Task: estimate the B3LYP-D4/C-PCM with no outer waters result for [WO(C2O4)3]²⁻ dissolved in water (pentagonal bipyramidal, singlet, ligand bound by 6 carboxyl O; ligand, in any protonation state: oxalate).
Answer: zero-point energy 220.5 kJ/mol and coordination number of W 7